Computed values

rhombohedral indium gallium zinc oxide in R3m, Ir_Ga, growth conditions chosen to minimise the dopant's formation energy, chemical potentials of 0 eV (Ir) and -3.27 eV (Ga) referenced to the elements by r2SCAN with HSE06 band edges (remark: not converged with the cell's size; the defect may not keep this charge in a larger cell; an unsure finite-size correction; not checked against measurements) → defect formation energy at the valence band maximum (q = +4) -0.51 eV
zinc-blende AlAs in F-43m, Er on Al's site, in the growth that favours it most, with chemical potentials relative to the elements of -3.52 eV for Er and -1.25 eV for Al by r2SCAN with HSE06 band edges (remark: the defect may not keep this charge in a larger cell; the guest's 4f shell is frozen; not checked against measurements) → defect formation energy at the valence band maximum (q = -1) 4.68 eV